Formula  Space group  Method  Electron effective mass [electron masses]
Y11Ta5O28  Pm  r2SCAN meta-GGA  9.80